{"compound": "densified vitreous SiO2", "system": "reaction Si-O + H2O → Si-OH + H-O of one molecule with one Si-O bond, attack on the Si of an SiO4 unit at one 1.65 Å bond chosen for a low saddle point, leaving O shared by 2 Si with a bridging angle of 123°", "method": "r²SCAN on r²SCAN+rVV10 geometries", "remark": "barely checked against measurements; the glass is a bond-switching model; probably about 0.2 eV too low, to judge by coupled cluster on molecules", "transition-state energy (relative to the free gas and the empty glass) [eV]": 0.23, "activation barrier (from the molecule's lowest state beside the bond) [eV]": 0.51}
{"compound": "amorphous Si3N4 with surface densities of 4.3 NH2 and 4.3 NH per nm²", "system": "reaction [C3H4F3S]* + MoO2Cl2 → Cl* + [C3H4F3S]MoO2Cl at a full inhibitor layer of CF3C2H4SH (bound by CF3C2H4SH + NH2* → C3H4SF3* + NH3; 3.4 per nm²), 1.16 nm² supercell", "method": "rev-vdW-DF2//r²SCAN+rVV10", "remark": "not checked against measurements; from a constrained structure, not a true saddle; its edge-sharing tetrahedra may be unusually reactive; one patch of a glass that a learned potential made; the slab has a lower form; the true top may be higher", "transition-state energy (relative to the separated reactants) [eV]": -0.08, "activation barrier (from the adsorbed state) [eV]": 0.33}
{"compound": "bare Ru(0001)", "system": "reaction HfCp(NMe2)3 → C11H22HfN3* + H* (by C-H scission; HfCp(NMe2)3 = (cyclopentadienyl)tris(dimethylamido)hafnium) at a full inhibitor layer of pyridine (bound by pyridine → pyridine*; 2.5 per nm²), 1.57 nm² cell", "method": "optB88-vdW//r²SCAN+rVV10", "remark": "not checked against measurements; an unconfirmed saddle", "transition-state energy (relative to the separated reactants) [eV]": 0.08, "activation barrier (from the adsorbed state) [eV]": 1.15, "shift of the transition-state energy by the inhibitor (inhibited less uninhibited surface, each at its best site) [eV]": 2.25}
{"compound": "bare W(110)", "system": "reaction [C2H3O2]* + HfCp2Me2 → Me* + [C2H3O2]Hf(C5H5)2Me* (HfCp2Me2 = bis(cyclopentadienyl)dimethylhafnium) at a full inhibitor layer of acetic acid (bound by AcOH → C2H3O2* + ½ H2; 7.4 per nm²), 1.48 nm² cell", "method": "rev-vdW-DF2//r²SCAN+rVV10", "remark": "not checked against measurements; from a constrained structure, not a true saddle", "transition-state energy (relative to the separated reactants) [eV]": 7.05, "activation barrier (from the adsorbed state) [eV]": 7.45}